* gamma-MoC, substitutional lithium impurity at the molybdenum site, 1/18 substitution: LDA (remark: doubtful: it includes the strain energy of another functional's geometry) energy of substitution 3.91 eV
* tetragonal Ag2CuSbS4 [No. 121], substitutional selenium impurity at the sulfur site, 1/16 substitution: PBEsol (remark: doubtful: the average over energy may be far from the value at the Fermi level itself, and can even change the other way) density of states within about 0.4 eV of the Fermi energy 0.291 states/eV per atom
* davemaoite (CaSiO3) [No. 221], substitutional rhenium impurity at the calcium site, 1/7 substitution: HSE06 total magnetic moment per cell 5 Bohr magnetons, highest spin moment of any atom 4.489 Bohr magnetons
* triclinic Zr2TaMoC4 [No. 1], neutral antisite tantalum on the molybdenum sublattice, calculated in a cell of 32 atoms: r2SCAN density of states within about 0.4 eV of the Fermi energy 0.320 states/eV per atom
* SrCaMgPAs [Cmc21], N substituting for P, 1 in 6: M08-HX calculated widest band gap in the vicinity of the Fermi level 3.677 eV, calculated gap between the highest occupied and lowest unoccupied levels 3.677 eV
* orthorhombic Ba2GeO4 [No. 40]: r2SCAN E_form -2.69 eV per atom
* FeCo3Ge [Cmcm]: r2SCAN compression modulus 190 GPa
* cubic Sc6ZrS8 [No. 225], neutral scandium vacancy, calculated in a cell of 30 atoms: HSE06 density of states within about 0.4 eV of the Fermi energy 0.359 states/eV per atom
* CdZn3STe3 [Pm], neutral S-on-Te antisite (site 1 of 3), 32-atom cell, from the pure elements: HSE06 (remark: doubtful: it includes the strain energy of another functional's geometry) E_form -0.41 eV
* tetragonal TiTe [No. 129], neutral nitrogen interstitial defect, calculated in a cell of 32 atoms: rVV10 density of states within about 0.4 eV of the Fermi energy 0.765 states/eV per atom
* rhombohedral BaSrZn2 [No. 160]: HSE06 density of states within about 0.4 eV of the Fermi energy 0.824 states/eV per atom
* wurtz-stannite AgCd2GaSe4: r2SCAN E_form -0.64 eV per atom